DFT results

amorphous SiO2 with 4.1 OH per nm², band of the O-C stretch of CH3 bonded to O (mixed with the skeletal bend at Si bonded to C and three O; Si-O stretch of O bonded to C and Si; the higher in wavenumber of 2 such; one mode per cell) at the reacting site after the step O-H* + SiPh(OMe)3 → O-SiPh(OMe)2* + MeOH, 1.5 nm² cell
functional: rev-vdW-DF2
remark: not checked against measurements; one small patch, and a learned potential made the glass; the product may have lower forms
infrared intensity per cell for polarization perpendicular to the surface: 67 km/mol

Si(100)-2×1 saturated with one NH2 and one H per dimer (NH2 groups aligned on one side of the row), band of the bend of NH bonded to Hf and Si (mixed with the wag of NH2 bonded to Si; the lower in wavenumber of 2 such; one mode per cell) at the reacting site after the step N-H* + HfCl4 → N-HfCl3* + HCl, computational cell 1.2 nm² in area
functional: r2SCAN+rVV10
remark: not checked against measurements; this method's intensities are noisy on Si and Ge, and weak ones by twofold or more; the product may have lower forms
infrared intensity per cell for polarization perpendicular to the surface: 5.7 km/mol